Computed values

Task: estimate the PBEsol result for YSn2 (Cmcm) (+2.4% (001) biaxial strain).
Answer: volume 26 Å³ per atom